First-principles data

isotropic Eliashberg theory in PBEsol gives NaSnTe2 in R-3m a superconducting T_c within the isotropic approximation to Eliashberg theory of 0.6 K.
isotropic Eliashberg theory in PBEsol predicts that ScZnAl in Imma has a superconducting T_c within the isotropic approximation to Eliashberg theory of 0.2 K.
isotropic Eliashberg theory in PBEsol predicts that YAlC in Cmcm has a superconducting T_c within the isotropic approximation to Eliashberg theory of 0.0 K.
isotropic Eliashberg theory in PBEsol predicts that ScIr3B in Pm-3m has a superconducting T_c within the isotropic approximation to Eliashberg theory of 0.0 K.
isotropic Eliashberg theory in PBEsol predicts that Li2Rh in P6/mmm has a superconducting T_c within the isotropic approximation to Eliashberg theory of 0.0 K.
isotropic Eliashberg theory in PBEsol predicts that Zr3TiPb2N2 in P3m1 has a superconducting T_c within the isotropic approximation to Eliashberg theory of 0.3 K.
isotropic Eliashberg theory in PBEsol gives CaAl2Si2 in P-3m1 a superconducting T_c within the isotropic approximation to Eliashberg theory of 0.0 K.
isotropic Eliashberg theory in PBEsol gives LiMg3 in Fm-3m a superconducting T_c within the isotropic approximation to Eliashberg theory of 0.0 K.
isotropic Eliashberg theory in PBEsol gives Sc3BSb in Pm-3m a superconducting T_c within the isotropic approximation to Eliashberg theory of 0.0 K.
isotropic Eliashberg theory in PBEsol predicts that Ag3O in P-31m has a superconducting T_c within the isotropic approximation to Eliashberg theory of 0.0 K.
isotropic Eliashberg theory in r2SCAN gives ordered IrGe0.5Si0.5 in Pmc21 a superconducting T_c within the isotropic approximation to Eliashberg theory of 7.4 K.
isotropic Eliashberg theory in PBEsol gives NaSrHg2Sn2 in P-6m2 a superconducting T_c within the isotropic approximation to Eliashberg theory of 2.5 K.